Simulation summary

Within r2SCAN shifted to the HSE06 gap, Ag5Ba2CeS6 (#12) is found to have a refractive index at 589 nm (along b) of 2.42, a refractive index at 589 nm (at 34° from a) of 2.43 and a refractive index at 589 nm (at 39° from c) of 2.49.
Cs3Dy2ScTe6 (#12) was studied in r2SCAN+rVV10 shifted to the HSE06 gap, where its refractive index at 589 nm (perpendicular to the ab plane) equals 2.65, its refractive index at 589 nm (along b) equals 2.92 and its refractive index at 589 nm (along a) equals 2.92.
Cl10NRb3Re2 (#139) was studied in r2SCAN+rVV10 shifted to the HSE06 gap, where its refractive index at 589 nm (across c) equals 2.00 and its refractive index at 589 nm (along c) equals 2.27.
Within r2SCAN shifted to the HSE06 gap, CsLaCdO3 (P21/m) is found to have a refractive index at 589 nm (at 33° from a) of 1.84, a refractive index at 589 nm (along b) of 1.91 and a refractive index at 589 nm (at 51° from c) of 2.00.
Cl5Cs4Ga (#79) was studied in r2SCAN+rVV10 shifted to the HSE06 gap, where its refractive index at 589 nm (across c) equals 1.72 and its refractive index at 589 nm (along c) equals 1.73.
Within r2SCAN shifted to the HSE06 gap with spin–orbit coupling, As2K4O16U3 (#14) is found to have a refractive index at 589 nm (along b) of 1.81, a refractive index at 589 nm (perpendicular to the ab plane) of 1.83 and a refractive index at 589 nm (along a) of 1.85.
Within r2SCAN+rVV10 shifted to the HSE06 gap, C14H12CuN4O4 (P21/c) is found to have a refractive index at 589 nm (along b) of 1.67, a refractive index at 589 nm (at 42° from a) of 1.77 and a refractive index at 589 nm (at 24° from c) of 1.92.
BiNa4S8Sc3 (#166) was studied in r2SCAN shifted to the HSE06 gap, where its refractive index at 589 nm (across c) equals 2.71 and its refractive index at 589 nm (along c) equals 2.41.
Na2RuCl6 (P21/c) was studied in r2SCAN shifted to the HSE06 gap, where its refractive index at 589 nm (at 12° from a) equals 1.66, its refractive index at 589 nm (at 20° from c) equals 1.96 and its refractive index at 589 nm (along b) equals 2.06.
Experiment gives GeO (amorphous) a refractive index of 1.78. Within r2SCAN+rVV10 shifted to the HSE06 gap, GeO (#31) is found to have a refractive index at 589 nm (along a) of 2.75, a refractive index at 589 nm (along b) of 2.46 and a refractive index at 589 nm (along c) of 2.85.
BiKS3Sn (#11) was studied in r2SCAN shifted to the HSE06 gap with spin–orbit coupling, where its refractive index at 589 nm (along a) equals 3.19, its refractive index at 589 nm (perpendicular to the ab plane) equals 3.32 and its refractive index at 589 nm (along b) equals 3.45.
ordered Rb0.5K0.5FeI4 (#12) was studied in r2SCAN+U+rVV10 shifted to the HSE06 gap, where its refractive index at 589 nm (along c) equals 2.29, its refractive index at 589 nm (along b) equals 2.30 and its refractive index at 589 nm (perpendicular to the bc plane) equals 2.40.
C6H4O4N2·2H2O (#2) was studied in r2SCAN+rVV10 shifted to the HSE06 gap, where its refractive index at 589 nm (at 29° from a) equals 1.47, its refractive index at 589 nm (at 36° from b) equals 1.84 and its refractive index at 589 nm (at 38° from c) equals 1.97.
C4H6CdN8S2 (#14) was studied in r2SCAN+rVV10 shifted to the HSE06 gap, where its refractive index at 589 nm (at 23° from c) equals 1.84, its refractive index at 589 nm (along b) equals 1.94 and its refractive index at 589 nm (at 20° from a) equals 2.04.
Within r2SCAN shifted to the HSE06 gap, Na5PuS5 (C2/m) is found to have a refractive index at 589 nm (at 29° from a) of 2.03, a refractive index at 589 nm (at 18° from b) of 2.17 and a refractive index at 589 nm (at 20° from c) of 2.43.
Within r2SCAN+U+rVV10 shifted to the HSE06 gap, Br3KTi (#1) is found to have a refractive index at 589 nm (nearly perpendicular to the ac plane) of 1.84, a refractive index at 589 nm (at 5° from c) of 1.85 and a refractive index at 589 nm (nearly perpendicular to the bc plane) of 1.92.